| Crystal | System | Method | Remark | Result |
|---|---|---|---|---|
| a-In–Ga–Zn–O with cation ratio In:Ga:Zn = 1:1:2 | O atom (bonded to 2 In and 2 Zn; 3.05 Å from the defect) (the lower in shift of 2 such) at an O vacancy (charge 0; the missing O was bonded to 1 In, 1 Ga and 2 Zn; nearest metals In at 1.5 Å, Zn at 2.2 Å, Zn at 2.3 Å, Ga at 2.7 Å and Zn at 3.5 Å) | r2SCAN | not checked against measurements; a learned potential made the glass; with the core hole its sign may differ | O 1s XPS binding energy shift (initial-state approximation) referenced to the mean of all O sites in the defect-free film 0.12 eV; initial-state contribution to the O 1s binding energy shift, referenced to the same atom with no defect present -0.34 eV |
| a-In–Ga–Zn–O with cation ratio In:Ga:Zn = 10:1:1 | O atom (bonded to 4 In; 3.17 Å from the defect) at an O vacancy (charge +2; the missing O was bonded to 3 In; nearest metals In at 2.1 Å, In at 2.3 Å, In at 2.5 Å, In at 2.9 Å and In at 3.4 Å) | r2SCAN | not checked against measurements; a learned potential made the glass; without the cell's charged background, about 0.2 eV higher per unit of positive charge; with the core hole its sign may differ | O 1s XPS binding energy shift (initial-state approximation) referenced to the mean of all O sites in the defect-free film 0.05 eV; initial-state contribution to the O 1s binding energy shift, referenced to the same atom with no defect present 0.10 eV |
| amorphous InGaZnO4 with a low mass density of 4.75 g cm⁻³ | O atom (of a hydroxyl; neighbours In at 2.18 Å (which has 5 O), In at 2.26 Å (5 O), In at 2.28 Å (5 O); H at 0.999 Å; 1.0 Å from the defect) at interstitial H (charge +1; as a hydroxyl; nearest metals In at 2.5 Å, In at 2.5 Å, Zn at 2.6 Å, In at 2.7 Å and In at 2.7 Å) | r2SCAN | not checked against measurements; a learned potential made the glass; without the cell's charged background, about 0.2 eV higher per unit of positive charge; with the core hole its sign may differ | O 1s XPS binding energy shift (initial-state approximation) referenced to the mean of all O sites in the defect-free film 1.20 eV; initial-state contribution to the O 1s binding energy shift, referenced to the same atom with no defect present 1.62 eV |
| a-In–Ga–Zn–O with cation ratio In:Ga:Zn = 2:1:1 | O atom (neighbours Ga at 1.84 Å (which has 4 O), Zn at 1.92 Å (4 O), In at 2.17 Å (6 O), In at 2.59 Å (5 O); 2.63 Å from the defect) at an O vacancy (charge 0; the missing O was bonded to 2 In and 1 Ga; nearest metals In at 1.6 Å, In at 1.8 Å, In at 2.7 Å, Ga at 2.8 Å and Ga at 3.4 Å) | r2SCAN | not checked against measurements; a learned potential made the glass; with the core hole its sign may differ | O 1s XPS binding energy shift (initial-state approximation) referenced to the mean of all O sites in the defect-free film 0.39 eV; initial-state contribution to the O 1s binding energy shift, referenced to the same atom with no defect present 0.61 eV |
| amorphous Ga2O3 | O atom (neighbours Ga at 1.87 Å (which has 4 O), Ga at 1.91 Å (4 O), Ga at 1.93 Å (5 O); 2.3 Å from the defect) at an O vacancy (charge +2; the missing O was bonded to 3 Ga; nearest metals Ga at 2.0 Å, Ga at 2.1 Å, Ga at 2.7 Å, Ga at 3.0 Å and Ga at 3.0 Å) | r2SCAN | not checked against measurements; a learned potential made the glass; without the cell's charged background, about 0.2 eV higher per unit of positive charge; with the core hole its sign may differ | O 1s XPS binding energy shift (initial-state approximation) referenced to the mean of all O sites in the defect-free film 0.81 eV; initial-state contribution to the O 1s binding energy shift, referenced to the same atom with no defect present 0.98 eV |
| amorphous In-Ga-Zn oxide (In:Ga:Zn = 1:2:1) | O atom (bonded to 2 Ga and 1 Zn; 3.07 Å from the defect) at interstitial H (charge +1; as a hydroxyl; nearest metals Zn at 2.4 Å, Zn at 2.5 Å, Zn at 2.7 Å, Ga at 3.1 Å and Ga at 3.1 Å) | r2SCAN | not checked against measurements; a learned potential made the glass; without the cell's charged background, about 0.2 eV higher per unit of positive charge; with the core hole its sign may differ | O 1s XPS binding energy shift (initial-state approximation) referenced to the mean of all O sites in the defect-free film -0.38 eV; initial-state contribution to the O 1s binding energy shift, referenced to the same atom with no defect present 0.08 eV |
| a-In–Ga–Zn–O with cation ratio In:Ga:Zn = 2:3:1 | O atom (bonded to 2 Ga and 1 Zn; 3.85 Å from the defect) at an O vacancy holding two H (charge 0; as two H on metals; the missing O was bonded to 1 In and 2 Ga; nearest metals Ga at 1.8 Å, In at 2.1 Å, Ga at 2.5 Å, Zn at 3.3 Å and Ga at 3.4 Å) | r2SCAN | not checked against measurements; a learned potential made the glass; with the core hole its sign may differ | O 1s XPS binding energy shift (initial-state approximation) referenced to the mean of all O sites in the defect-free film -0.15 eV; initial-state contribution to the O 1s binding energy shift, referenced to the same atom with no defect present -0.02 eV |
| a-In–Ga–Zn–O with cation ratio In:Ga:Zn = 3:1:1 | O atom (bonded to 1 In, 1 Ga and 1 Zn; 3.85 Å from the defect) at interstitial H (charge +1; as a hydroxyl; nearest metals Ga at 2.4 Å, Zn at 2.7 Å, Zn at 2.8 Å, Zn at 2.9 Å and Ga at 3.0 Å) | r2SCAN | not checked against measurements; a learned potential made the glass; without the cell's charged background, about 0.2 eV higher per unit of positive charge; with the core hole its sign may differ | O 1s XPS binding energy shift (initial-state approximation) referenced to the mean of all O sites in the defect-free film -0.22 eV; initial-state contribution to the O 1s binding energy shift, referenced to the same atom with no defect present 0.08 eV |
| amorphous indium-zinc oxide (2:1 In:Zn) | O atom (neighbours In at 2.05 Å (which has 4 O), In at 2.16 Å (6 O), In at 2.38 Å (6 O), In at 2.41 Å (6 O); 1.82 Å from the defect) at an O vacancy (charge +2; the missing O was bonded to 3 In; nearest metals In at 2.2 Å, In at 2.4 Å, In at 2.6 Å, In at 3.2 Å and Zn at 3.3 Å) | r2SCAN | not checked against measurements; a learned potential made the glass; without the cell's charged background, about 0.2 eV higher per unit of positive charge; with the core hole its sign may differ | O 1s XPS binding energy shift (initial-state approximation) referenced to the mean of all O sites in the defect-free film 0.61 eV; initial-state contribution to the O 1s binding energy shift, referenced to the same atom with no defect present 0.45 eV |
| amorphous In-Ga-Zn oxide (In:Ga:Zn = 5:1:6) | O atom (bonded to 1 In and 3 Zn; 2.84 Å from the defect) at an O vacancy (charge 0; the missing O was bonded to 1 In and 3 Zn; nearest metals In at 1.5 Å, Zn at 1.8 Å, Zn at 1.9 Å, Zn at 2.6 Å and Zn at 3.0 Å) | r2SCAN | not checked against measurements; a learned potential made the glass; with the core hole its sign may differ | O 1s XPS binding energy shift (initial-state approximation) referenced to the mean of all O sites in the defect-free film 0.03 eV; initial-state contribution to the O 1s binding energy shift, referenced to the same atom with no defect present 0.12 eV |
| a-In–Ga–Zn–O with cation ratio In:Ga:Zn = 3:2:1 | O atom (bonded to 3 In and 1 Zn; 2.67 Å from the defect) at an O vacancy holding one H (charge +1; as H on metal; the missing O was bonded to 3 In and 1 Ga; nearest metals In at 1.9 Å, In at 2.2 Å, In at 2.6 Å, Ga at 2.7 Å and In at 3.8 Å) | r2SCAN | not checked against measurements; a learned potential made the glass; without the cell's charged background, about 0.2 eV higher per unit of positive charge; with the core hole its sign may differ | O 1s XPS binding energy shift (initial-state approximation) referenced to the mean of all O sites in the defect-free film -0.09 eV; initial-state contribution to the O 1s binding energy shift, referenced to the same atom with no defect present -0.04 eV |
| amorphous In-Ga-Zn oxide (In:Ga:Zn = 4:2:3) | O vacancy (charge +2) | r2SCAN | not checked against measurements; a learned potential made the glass; without the cell's charged background, about 0.2 eV higher per unit of positive charge; with the core hole its sign may differ; some sites aren't minima in HSE06; some sites include a lasting rearrangement of the glass | initial-state O 1s binding energy shift (averaged over O atoms within 4 Å of the defect, relative to the same atoms in the defect-free structure, mean of 21 sites) 0.19 eV; initial-state O 1s binding energy shift (averaged over O atoms within 4 Å of the defect, relative to the same atoms in the defect-free structure, minimum of 21 sites) -0.04 eV; initial-state O 1s core-level shift (CLS) in binding energy, averaged over O within a 4 Å radius of the defect versus the same atoms in the pristine host, highest among 21 defect sites 0.37 eV |
| a-In–Ga–Zn–O with cation ratio In:Ga:Zn = 3:1:2 | O atom (bonded to 1 In, 1 Ga and 2 Zn; 3.65 Å from the defect) at interstitial H (charge -1; as a hydroxyl; nearest metals Ga at 2.3 Å, In at 2.7 Å, In at 2.7 Å, Zn at 3.1 Å and In at 3.2 Å) | r2SCAN | not checked against measurements; a learned potential made the glass; metals trap two of the electrons, and in HSE06 such forms are almost never as stable as charge +1; includes a lasting rearrangement of the glass; without the cell's charged background, about 0.2 eV higher per unit of positive charge; with the core hole its sign may differ | O 1s XPS binding energy shift (initial-state approximation) referenced to the mean of all O sites in the defect-free film -0.10 eV; initial-state contribution to the O 1s binding energy shift, referenced to the same atom with no defect present -0.13 eV |
| a-In–Ga–Zn–O with cation ratio In:Ga:Zn = 2:1:3 | O atom (of a hydroxyl; neighbours Zn at 1.89 Å (which has 4 O), Zn at 2.04 Å (5 O), In at 2.30 Å (6 O); H at 0.970 Å; 0.97 Å from the defect) at interstitial H (charge +1; as a hydroxyl; nearest metals Zn at 2.3 Å, Zn at 2.4 Å, Ga at 2.5 Å, In at 2.9 Å and In at 2.9 Å) | r2SCAN | not checked against measurements; a learned potential made the glass; without the cell's charged background, about 0.2 eV higher per unit of positive charge; with the core hole its sign may differ | O 1s XPS binding energy shift (initial-state approximation) referenced to the mean of all O sites in the defect-free film 0.67 eV; initial-state contribution to the O 1s binding energy shift, referenced to the same atom with no defect present 1.20 eV |
| amorphous indium-zinc oxide (1:1 In:Zn) | O atom (bonded to 3 In and 1 Zn; 3.52 Å from the defect) at interstitial H (charge +1; as a hydroxyl; nearest metals Zn at 2.4 Å, In at 2.5 Å, Zn at 2.6 Å, In at 2.7 Å and Zn at 2.7 Å) | r2SCAN | not checked against measurements; a learned potential made the glass; includes a lasting rearrangement of the glass; without the cell's charged background, about 0.2 eV higher per unit of positive charge; with the core hole its sign may differ | O 1s XPS binding energy shift (initial-state approximation) referenced to the mean of all O sites in the defect-free film -0.10 eV; initial-state contribution to the O 1s binding energy shift, referenced to the same atom with no defect present -0.05 eV |
| amorphous indium-zinc oxide (1:3 In:Zn) | O atom (bonded to 1 In and 3 Zn; 2.71 Å from the defect) at interstitial H (charge -1; as H on metal; nearest metals Zn at 1.6 Å, Zn at 1.7 Å, In at 2.7 Å, Zn at 2.7 Å and In at 2.8 Å) | r2SCAN | not checked against measurements; a learned potential made the glass; usually not the lowest form at this charge; without the cell's charged background, about 0.2 eV higher per unit of positive charge; with the core hole its sign may differ | O 1s XPS binding energy shift (initial-state approximation) referenced to the mean of all O sites in the defect-free film 0.14 eV; initial-state contribution to the O 1s binding energy shift, referenced to the same atom with no defect present -0.04 eV |
| amorphous indium-zinc oxide (1:5 In:Zn) | O atom (bonded to 1 In and 3 Zn; 2.93 Å from the defect) at an O vacancy (charge +2; the missing O was bonded to 4 Zn; nearest metals Zn at 1.7 Å, Zn at 2.1 Å, Zn at 2.9 Å, Zn at 2.9 Å and Zn at 3.0 Å) | r2SCAN | not checked against measurements; a learned potential made the glass; without the cell's charged background, about 0.2 eV higher per unit of positive charge; with the core hole its sign may differ | O 1s XPS binding energy shift (initial-state approximation) referenced to the mean of all O sites in the defect-free film -0.09 eV; initial-state contribution to the O 1s binding energy shift, referenced to the same atom with no defect present 0.10 eV |
| amorphous In-Ga oxide (In:Ga = 1:2) | O atom (of a hydroxyl; neighbours In at 2.16 Å (which has 6 O), In at 2.20 Å (5 O), Ga at 2.26 Å (6 O); H at 0.989 Å; 0.99 Å from the defect) at interstitial H (charge +1; as a hydroxyl; nearest metals Ga at 2.3 Å, In at 2.5 Å, In at 2.5 Å, Ga at 2.7 Å and Ga at 2.9 Å) | r2SCAN | not checked against measurements; a learned potential made the glass; without the cell's charged background, about 0.2 eV higher per unit of positive charge; with the core hole its sign may differ | O 1s XPS binding energy shift (initial-state approximation) referenced to the mean of all O sites in the defect-free film 0.68 eV; initial-state contribution to the O 1s binding energy shift, referenced to the same atom with no defect present 1.03 eV |
| a-In–Ga–Zn–O with cation ratio In:Ga:Zn = 2:1:2 | O atom (bonded to 2 In, 1 Ga and 1 Zn; 2.91 Å from the defect) at interstitial H (charge -1; as a hydroxyl; nearest metals Ga at 2.3 Å, In at 2.4 Å, In at 2.6 Å, Zn at 2.7 Å and In at 2.9 Å) | r2SCAN | not checked against measurements; a learned potential made the glass; metals trap two of the electrons, and in HSE06 such forms are almost never as stable as charge +1; without the cell's charged background, about 0.2 eV higher per unit of positive charge; with the core hole its sign may differ | O 1s XPS binding energy shift (initial-state approximation) referenced to the mean of all O sites in the defect-free film -0.03 eV; initial-state contribution to the O 1s binding energy shift, referenced to the same atom with no defect present -0.12 eV |
| amorphous In-Ga oxide (In:Ga = 1:1) | O atom (bonded to 1 In and 2 Ga; 2.81 Å from the defect) at an O vacancy (charge 0; the missing O was bonded to 3 In; nearest metals In at 1.8 Å, In at 2.0 Å, In at 2.0 Å, Ga at 3.2 Å and In at 3.6 Å) | r2SCAN | not checked against measurements; a learned potential made the glass; with the core hole its sign may differ | O 1s XPS binding energy shift (initial-state approximation) referenced to the mean of all O sites in the defect-free film 0.62 eV; initial-state contribution to the O 1s binding energy shift, referenced to the same atom with no defect present 0.28 eV |
| amorphous In-Ga-Zn oxide (In:Ga:Zn = 2:2:1) | O atom (bonded to 2 In and 1 Zn; 1.74 Å from the defect) at interstitial H (charge +1; as a hydroxyl; nearest metals Ga at 2.3 Å, Zn at 2.5 Å, Zn at 2.9 Å, In at 3.0 Å and In at 3.1 Å) | r2SCAN | not checked against measurements; a learned potential made the glass; without the cell's charged background, about 0.2 eV higher per unit of positive charge; with the core hole its sign may differ | O 1s XPS binding energy shift (initial-state approximation) referenced to the mean of all O sites in the defect-free film -0.20 eV; initial-state contribution to the O 1s binding energy shift, referenced to the same atom with no defect present 0.39 eV |